PBE+U run on HgMnF4 in I4/mcm finished: formation enthalpy = -2.3 eV atom⁻¹
r2SCAN+D3(BJ) run on Ga2Se2Te in R3m (remark: doubtful: it includes the strain energy of another functional's geometry) finished: formation enthalpy = -0.4 eV atom⁻¹